According to r²SCAN, Sc3AsTe2 (space group R-3m) has a median-to-maximum ratio of the plasma frequencies along the three principal axes of 1, an integrated solar absorptance A_sol of an optically flat surface of 61 %, a daylight transmittance at a film thickness of 10 nm of 46 %, a plasmonic quality factor −ε1/ε2 at 633 nm of 0.00, a R at 633 nm of 33 % and a 633 nm reflectivity contrast between light polarizations of 8 points. According to phonons alone in r²SCAN, at 300 K, PdAu2Pb2 (space group C2/c) has an electron λ_mfp (300 K, r2SCAN) of 5.2 nm. According to the Bethe-Salpeter equation (on r²SCAN's bands), PrScO3 (space group Pnma) has a Bethe-Salpeter binding energy Eb of the first singlet exciton of 0.610 eV, an exciton singlet–triplet splitting of 43.7 meV, an oscillator strength of the first bright exciton along its strongest polarization direction of 2.3 per nm³, a total oscillator strength density of the lowest-lying bright exciton of 0.76 per nm³, an energy of the first non-dark singlet exciton relative to the lowest singlet of 0.000 meV and a splitting between the lowest singlet and the lowest bright exciton of 0.000 meV. In the lab, Ga2Sn2S5 (orthorhombic) shows a band gap of 2.14 eV. According to HSE, Ga2Sn2S5 (space group Pna2_1) has a computed band gap Eg of 2.33 eV.